DFT results

Ru2Si (P63/mmc)
functional: optB86b-vdW
density of states within about 0.2 eV of the Fermi level: 1.345 states/eV per atom

1T-NbSe₂, +2.4% strain applied along the [112̄0] axis
functional: r2SCAN+D3(BJ)
density of states within about 0.2 eV of the Fermi level: 0.624 states/eV per atom
mean Fermi velocity: 4.394 10⁵ m/s
energy relative to the unstrained cell: 4.700 meV/atom
uniaxial stress, positive in tension: 2.852 GPa

tetragonal Ag₂Pt₅Zr (I4/mmm, No. 139), using the ZrPt₅Cu₂ cell parameters
functional: DFT-LDA
density of states within about 0.2 eV of the Fermi level: 0.504 states/eV per atom

YSn2 (P6/mmm)
functional: DFT (PBEsol)
density of states within about 0.2 eV of the Fermi level: 0.803 states/eV per atom
mean Fermi velocity: 5.396 10⁵ m/s

tetragonal PdVTa (P4mm, No. 99), at 3 GPa
functional: r2SCAN meta-GGA
density of states within about 0.2 eV of the Fermi level: 0.858 states/eV per atom

tetragonal LaSb (P4/mmm, No. 123), using the PuSb cell parameters
functional: DFT (PBEsol)
density of states within about 0.2 eV of the Fermi level: 0.760 states/eV per atom
mean Fermi velocity: 3.793 10⁵ m/s

monoclinic TaCaBa₂O₆ (C2/m, No. 12)
functional: MS1
density of states within about 0.2 eV of the Fermi level: 0.936 states/eV per atom

hexagonal GaRuU (P6̄2m, No. 189), +2.25% strain applied along the [0001] axis
functional: PBEsol+SOC
density of states within about 0.2 eV of the Fermi level: 1.842 states/eV per atom
largest spin moment on one atom: 1.176 μB
largest orbital moment on one atom, in size: 1.281 μB

tetragonal Pt₅Cr (P4/mmm, No. 123)
functional: PBEsol+SOC
density of states within about 0.2 eV of the Fermi level: 1.140 states/eV per atom
largest spin moment on one atom: 0.413 μB
largest orbital moment on one atom, in size: 0.011 μB

monoclinic AlB₃N₃As (Pm, No. 6)
functional: r2SCAN+rVV10
density of states within about 0.2 eV of the Fermi level: 0.127 states/eV per atom

tetragonal SnCo₂Ni₅ (I4/mmm, No. 139), at 10 GPa
functional: DFT-LDA
density of states within about 0.2 eV of the Fermi level: 1.019 states/eV per atom
spin polarisation near the Fermi level: -53.71 %
largest spin moment on one atom: 1.477 μB

trigonal WNb₂S₂Se₄ (P3m1, No. 156)
functional: SOGGA11
density of states within about 0.2 eV of the Fermi level: 0.579 states/eV per atom

hexagonal TaTi₂C (P6₃/mmc, No. 194), at 5 GPa
functional: r2SCAN+SOC
density of states within about 0.2 eV of the Fermi level: 0.864 states/eV per atom

hexagonal ZrGe₂ (P6₂22, No. 180)
functional: DFT-LDA
density of states within about 0.2 eV of the Fermi level: 0.435 states/eV per atom

Ru, +0.75% strain applied along the [112̄0] axis
functional: DFT-LDA
density of states within about 0.2 eV of the Fermi level: 0.772 states/eV per atom
mean Fermi velocity: 6.734 10⁵ m/s
energy relative to the unstrained cell: 1.029 meV/atom
uniaxial stress, positive in tension: 4.119 GPa

tetragonal NiCo₂Mn (I4̄m2, No. 119), using the WCo₂Ni cell parameters
functional: DFT (PBEsol)
density of states within about 0.2 eV of the Fermi level: 1.716 states/eV per atom
mean Fermi velocity: 1.812 10⁵ m/s
spin polarisation near the Fermi level: 1.34 %
largest spin moment on one atom: 2.691 μB

TiCo (Pm-3m), +1% biaxial strain in the (110) plane
functional: rev-vdW-DF2
density of states within about 0.2 eV of the Fermi level: 1.223 states/eV per atom
mean Fermi velocity: 3.142 10⁵ m/s
spin polarisation near the Fermi level: 6.55 %
largest spin moment on one atom: 0.671 μB

A15 AuV₃
functional: SCAN
density of states within about 0.2 eV of the Fermi level: 1.580 states/eV per atom

rhombohedral Pt₄Ti₃Mg (R3̄m, No. 166), using the MgTi₃Co₄ cell parameters
functional: DFT-LDA
density of states within about 0.2 eV of the Fermi level: 0.752 states/eV per atom

AlTi₂C MAX phase (P6₃/mmc, No. 194), ε_biax = +4.5% in the (101̄0) plane, all other strains zero
functional: optPBE-vdW
density of states within about 0.2 eV of the Fermi level: 0.377 states/eV per atom
energy relative to the unstrained cell: 53.19 meV/atom
mean in-plane stress, positive in tension: 12.07 GPa

hexagonal AuNb₂C (P6₃/mmc, No. 194), ε_biax = +3% in the (112̄0) plane
functional: vdW-DF-cx
density of states within about 0.2 eV of the Fermi level: 0.545 states/eV per atom

tetragonal Zn₂RuTi₃ (P4/mmm, No. 123), +3% [001] uniaxial strain, lateral dimensions fixed
functional: r2SCAN meta-GGA
density of states within about 0.2 eV of the Fermi level: 0.451 states/eV per atom
energy relative to the unstrained cell: 6.405 meV/atom
uniaxial stress, positive in tension: 4.916 GPa

1T-VS₂ (P3̄m1, No. 164)
functional: r2SCAN+D3(BJ)
density of states within about 0.2 eV of the Fermi level: 0.730 states/eV per atom
mean Fermi velocity: 3.099 10⁵ m/s

VFeCoPt (Pmmm)
functional: DFT-LDA
remark: doubtful
density of states within about 0.2 eV of the Fermi level: 0.886 states/eV per atom
mean Fermi velocity: 2.618 10⁵ m/s
spin polarisation near the Fermi level: -23.85 %
largest spin moment on one atom: 1.628 μB